According to PBEsol, Ta3NbRh4 (space group I4/mmm) has a min. optical phonon freq. at Γ (imag. as negative) of 73.61 cm^-1.